DFT results

compound	symmetry	system	functional	remark	strain normal to the (001) plane [%]
rutile titania	-	(001) in-plane biaxial strain of -1.5%	DFT (PBE)	-	1.010
kesterite Cu2ZnSnSe4	I-4	-1% biaxial strain in the (001) plane	DFT (PBE)	-	1.219
PbHgNa2Li4	P4/mmm	(001) in-plane biaxial strain of +1.6%	DFT (PBEsol)	-	-0.998
VF2	P42/mnm	+1% biaxial strain in the (001) plane	DFT (PBEsol)	-	-0.874
CuNi	I41/amd	(001) in-plane biaxial strain of +0.75%	DFT (PBE)	doubtful	-1.023
Zn3S2Te	I-4m2	(001) in-plane biaxial strain of -1.5%	DFT (PBE)	-	1.704
Al2Co4NbTi	P-4m2	(001) in-plane biaxial strain of -1%	DFT (PBE)	-	1.062
Ge2CO2	I-4m2	(001) in-plane biaxial strain of +1%	PBE+D3(BJ)	-	-1.586